We ran r²SCAN ΔSCF on r²SCAN+rVV10 geometries on a C atom (in CH3; bonded to 3 H, and to 2 Rh of the surface) of reacted AlMe2Cl (split into CH3AlCl (on Rh) and CH3 (on Rh)) on bare Rh(111) (coverage 1.01 per nm²) (remark: not checked against measurements; other products may be lower) and found that its C 1s core-level shift with respect to C bound to 3 H and Al in gaseous dimethylaluminum chloride, after addition of the adsorbate-free surface work function is -0.97 eV, its initial-state part of the C 1s shift (relative to C bonded to 3 H and Al in gaseous AlMe2Cl, after adding the adsorbate-free surface's work function) is 2.35 eV and its final-state (screening) part of the C 1s shift (relative to C bonded to 3 H and Al in gaseous AlMe2Cl, after adding the adsorbate-free surface's work function) is -3.32 eV.
When a Zn atom (neighbours O at 1.97, 2.03, 2.03 and 2.09 Å; nearest metal In at 2.90 Å; 2.15 Å from the defect) at an O vacancy (charge +2; the missing O was bonded to 1 Ga and 3 Zn; nearest metals Ga at 2.1 Å, Zn at 2.2 Å, Zn at 2.3 Å, Zn at 2.7 Å and Zn at 3.2 Å) in amorphous In-Ga-Zn-O (In:Ga:Zn = 2:1:2) is calculated with r²SCAN ΔSCF (remark: not checked against measurements; a learned potential made the glass; includes a lasting rearrangement of the glass; without the cell's charged background, about 0.2 eV higher per unit of positive charge), the ΔBE(Zn 2p) relative to the Zn mean in the defect-free film is 0.36 eV.
We ran r²SCAN with semicore states on an O atom (bonded to 3 In at 2.09 to 2.16 Å) in reduced-density amorphous InGaZnO4 (ρ = 5.53 g cm⁻³) (quenched sample no. 3, free of defects) (remark: such values missed their lab check; a learned potential made the glass) and found that its ¹⁷O quadrupolar coupling constant C_Q is 3.17 MHz.
When the reaction 2 Ru(dmbd)(CO)3(g) + 3 SiH4(g) → Ru2Si3(s) + 4 CH3CCH(g) + 6 CO(g) + 8 H2(g) (dmbd: 2,3-dimethylbutadiene) is calculated with r²SCAN+rVV10//rev-vdW-DF2 (remark: this method missed its lab check, putting depositions too far uphill), the electronic contribution to the reaction energy is 10.69 eV, the reaction free energy at 200 °C with each gas at 1 bar is 0.83 eV, the reaction free energy at 300 °C with each gas at 1 bar is -0.97 eV and the reaction free energy at 400 °C with each gas at 1 bar is -2.77 eV.